Computed values

[r2SCAN] ordered K₁.₅Na₀.₅SO₄ in P3̄m1: density = 2.73 g/cm³, decomposition energy ΔEd (compound minus competing phases) = -4 meV per atom, E_coh = 4.34 eV/atom; vs measured: density 2.697 g/cm³ (glaserite)
[r2SCAN+rVV10] Ba₂BiAs₂ in Immm: density = 6.69 g/cm³, decomposition energy ΔEd (compound minus competing phases) = 27 meV per atom, E_coh = 3.69 eV/atom, DOS at EF = 0.36 per eV per atom
[r2SCAN] NaAg2Sn in Fm-3m: density = 7.41 g/cm³, decomposition energy ΔEd (compound minus competing phases) = 53 meV per atom, E_coh = 2.60 eV/atom, DOS at EF = 0.27 per eV per atom
[r2SCAN+D4] AlGeTe₃ in P1̄: density = 4.84 g/cm³, decomposition energy ΔEd (compound minus competing phases) = 96 meV per atom
[r2SCAN] RbMoO₃Cl in Cm: density = 3.91 g/cm³, decomposition energy ΔEd (compound minus competing phases) = 37 meV per atom, E_coh = 4.78 eV/atom
[r2SCAN+rVV10] MgBr₂ in Pnma: density = 3.90 g/cm³, decomposition energy ΔEd (compound minus competing phases) = 23 meV per atom, E_coh = 3.28 eV/atom; vs measured: MgBr2 (P-3m1): density 3.855 g/cm³ (calculated X-ray density), cohesive energy 3.12 eV per atom (heats of formation)
[PBEsol] Rh₂Be in I4/mcm: density = 10.34 g/cm³, DOS at EF = 1.66 per eV per atom
[r2SCAN] Na₂PtTe₂ in Cmc2₁: density = 6.00 g/cm³, decomposition energy ΔEd (compound minus competing phases) = 10 meV per atom, E_coh = 3.30 eV/atom
[r2SCAN+rVV10] MgAl2Se4 in R-3m: density = 3.90 g/cm³, decomposition energy ΔEd (compound minus competing phases) = 23 meV per atom, E_coh = 4.00 eV/atom
[rev-vdW-DF2] TlOH·H₂O in Pc: density = 5.64 g/cm³, decomposition energy ΔEd (compound minus competing phases) = 7 meV per atom
[r2SCAN+D4] Cd(OH)2 in Cm: density = 4.93 g/cm³, decomposition energy ΔEd (compound minus competing phases) = -27 meV per atom; vs measured: density 4.81 g/cm³ (γ, monoclinic Im, powder, directly measured density, not X-ray)
[r2SCAN] PbCdF6 in R-3: density = 5.77 g/cm³, decomposition energy ΔEd (compound minus competing phases) = -21 meV per atom, E_coh = 3.39 eV/atom